When germanium interstitial migration in cubic S1 Zn1 in No. 216 (zinc-blende, neutral) is calculated with DFT (r2SCAN), the Em (3D) is 0.71 eV.

We ran hybrid DFT (HSE06) on diffusion of sulfur-site nitrogen via sulfur vacancies in hexagonal Mo1 S2 in No. 194 (bulk 2H, +1 charge state) (remark: In r2SCAN, at the highest saddle, a mostly empty level lies below the host's valence edge, so the defect may not quite hold this charge there) and found that its migration barrier within the (0 0 1) plane is 3.48 eV and its energy of the highest-lying transition state in which the impurity atom moves is 3.48 eV.

When As migration by the interstitial mechanism in Ga2O3 (β-phase, charge +3) is calculated with RPA+ on HSE06's orbitals (remark: this method missed its lab check), the migration barrier along [0 1 0] is 0.78 eV.

When manganese interstitial migration in Ga1 N1 (+2 charge state, unpaired electrons: 5) is calculated with hybrid DFT (HSE06), the migration barrier within the (0 0 1) plane is 1.48 eV.

When ruthenium interstitial migration in Hf1 O2 (polar orthorhombic, +2 charge state) is calculated with CCSD(T) embedded in RPA+ (remark: this method missed its lab check), the migration barrier along [0 0 1] is 3.80 eV.

When Mn migration by the interstitial mechanism in BN in P63/mmc (hexagonal, charge 0, unpaired electrons: 3) is calculated with hybrid DFT (HSE06), the migration barrier within the (0 0 1) plane is 0.61 eV.

When lithium interstitial migration in tetragonal O2 Zr1 in No. 137 (tetragonal, +1 charge state) is calculated with DFT (r2SCAN) (remark: The r2SCAN search in the smaller supercell gave a path whose top lies 1.9 eV above this path's highest saddle in that same cell; r2SCAN's barrier changed by +1.64 eV from the smaller supercell to the larger, so it may not be converged in the cell's size; With this defect the whole of the smaller supercell can distort from the tetragonal structure, and fall in r2SCAN by 0.6 eV), the Em (3D) is 2.11 eV.

When Zn migration by the interstitial mechanism in GeO2 (α-quartz, charge +2) is calculated with RPA+ on HSE06's orbitals (remark: this method missed its lab check), the migration barrier along [0 0 1] is 0.22 eV.

When carbon interstitial migration in Ga1 P1 (neutral) is calculated with RPA+ on HSE06's orbitals, the Em (3D) is 0.70 eV.

When vacancy-mediated iodine self-diffusion in I1 Li1 (rock-salt, +1 charge state) is calculated with hybrid DFT (HSE06), the energy barrier of the shortest elementary jump (4.26 Å) is 0.56 eV.

We ran DFT (r2SCAN) on Ta migration by the interstitial mechanism in SiC in P63mc (4H, charge 0, unpaired electrons: 1) and found that its migration barrier within the (0 0 1) plane is 1.97 eV and its activation barrier for 3D migration (upper bound) is 3.14 eV.

We ran RPA+ on r2SCAN's orbitals on aluminum interstitial migration in Ca1 F2 (fluorite-type, +1 charge state) (remark: this method missed its lab check) and found that its Em (3D) is 1.21 eV.

We ran hybrid DFT (HSE06) on Hf migration by the interstitial mechanism in ZnSe (zinc-blende, charge +2) (remark: this method missed its lab check) and found that its Em (3D) is 0.67 eV.

When Al migration by the interstitial mechanism in BAs (zinc-blende, charge +1) is calculated with DFT (r2SCAN) (remark: In r2SCAN a form with the displaced host atom further from the guest, or the host further rearranged, lies up to 0.7 eV below the lowest compact form; this method missed its lab check), the Em (3D) is 0.91 eV.

We ran r2SCAN on a learned potential's paths on silicon interstitial migration in C54-TiSi₂ (path: the easiest) and found that its migration barrier is 0.06 eV.

When chlorine interstitial migration in O2 Ti1 (anatase, +1 charge state) is calculated with RPA+ on HSE06's orbitals (remark: this method missed its lab check), the migration energy within the (0 0 1) plane is 1.08 eV.

We ran hybrid DFT (HSE06) on Mg migration by the interstitial mechanism in Al2O3 in R-3c (corundum, charge +2) and found that its Em (3D) is 2.51 eV.

We ran r2SCAN on a learned potential's paths on sulfur interstitial migration in hexagonal S1 Ti1 in No. 187 (path: the easiest) and found that its migration barrier is 2.09 eV.

When W migration by the interstitial mechanism in InP in F-43m (zinc-blende, charge +1, unpaired electrons: 1) is calculated with hybrid DFT (HSE06) (remark: The search reached its limit of time before it had tried every likely hop, so a lower path is likelier than usual; If the spin changes on the way, to 3 unpaired electrons, the barrier in r2SCAN could be as low as 0.95 eV; If the spin changes on the way, to 3 unpaired electrons, the barrier in HSE06 could be as low as 0.78 eV), the Em (3D) is 1.11 eV.

We ran DFT (r2SCAN) on lithium interstitial migration in tetragonal ordered In₀.₅Ga₀.₅As in No. 115 (ordered zinc-blende, +1 charge state) and found that its migration barrier within the (0 0 1) plane is 0.52 eV and its activation barrier for 3D migration (upper bound) is 0.59 eV.

We ran hybrid DFT (HSE06) on phosphorus interstitial migration in tetragonal O3 Sr1 Ti1 in No. 140 (tetragonal, +5 charge state) and found that its Em (3D) is 2.53 eV.

When Cr migration by the interstitial mechanism in ZnO (wurtzite, charge +3, unpaired electrons: 3) is calculated with RPA+ on r2SCAN's orbitals (remark: this method missed its lab check), the migration energy within the (0 0 1) plane is 1.40 eV.

When diffusion of cadmium-site beryllium via cadmium vacancies in Cd1 Te1 (-2 charge state) is calculated with hybrid DFT (HSE06) (remark: The lowest form's or the saddle's largest moves, in the smaller cell and then in HSE06, add up to over 0.8 Å, so HSE06's value is less sure), the Em (3D) is 1.51 eV and the energy of the highest-lying transition state in which the impurity atom moves is 1.51 eV.

When gold interstitial migration in tetragonal O2 Sn1 in No. 136 (rutile, +1 charge state) is calculated with DFT (r2SCAN), the migration barrier along [0 0 1] is 0.18 eV and the activation barrier for 3D migration (upper bound) is 0.87 eV.